Computed values

formula, symmetry, functional, calculated lowest direct bandgap [eV]
NiPbH6, R-3m, MN15-L, 3.017